SrLa4 (I4/mmm), Y substituting for Sr, 1 in 5 | r²SCAN | ΔE$_{sub}$ 0.13 eV
K$_2$MgSnTe$_4$ (No. 121) | GGA-PBEsol (remark: doubtful) | low-frequency dielectric constant 11.5
LaPdAuSn2 (P21/m) | r²SCAN | shortest interatomic distance d$_{min}$ 2.595 Å
Rb2WF4Cl2 (C2/m), (010) surface, 6.2 Å film | HSE | computed electronic band gap 1.51 eV
ScNi2AsO6 (R3), neutral Ni vacancy (site 2 of 2), 40-atom cell, from the pure elements | HSE (remark: doubtful: it includes the strain energy of another functional's geometry) | formation energy E$_f$ 4.75 eV
Al$_5$Sc$_2$Zr (No. 139), point defect V$_\text{Zr}$ (q = 0), 32-atom cell, from the pure elements | r²SCAN | formation energy E$_f$ 3.04 eV
LiNaS$_4$SbSc (No. 10) | GGA-PBEsol | average bond length from Na to its 6 closest atoms 2.830 Å | average bond length from Li to its 6 closest atoms 2.696 Å
Ti5GeSb2 (I4/mcm), (101) surface, 4.6 Å film | r²SCAN | specific surface energy 1.39 J/m^2
S$_2$Sc$_3$ (No. 166), (11$\bar{2}$0)-oriented surface, 5.3 Å film | DFT-LDA | density of states N(E) averaged over approximately E$_F$ ± 0.2 eV 1.071 states/eV per atom
Cs$_2$I$_4$Te (No. 139), (101)-oriented surface, 12.9 Å film | r²SCAN+D3(BJ)-ATM | computed electronic band gap 1.87 eV
Cd$_2$HgTe$_6$Zn$_3$ (No. 8) | HSE | computed electronic band gap 1.43 eV
In$_5$NiRh$_4$ (No. 123), (110)-oriented surface, 6.6 Å film | r²SCAN | specific surface energy 1.22 J/m^2
orthorhombic Cl4H2LiRb (I222) | HSE (remark: doubtful) | hole effective mass (harmonic mean over directions) 1.938 m0
Sn$_2$O$_3$ (tin sesquioxide) (No. 148) | DFT-LDA | computed minimum direct band gap 2.549 eV
TiNbCo4Al2 (P4/mmm) | GGA-PBEsol | net magnetization 0.37 Bohr magnetons per atom
NbO$_4$Sr$_2$ (No. 139), (100)-oriented surface, 10.0 Å film | HSEsol | computed electronic band gap 0.00 eV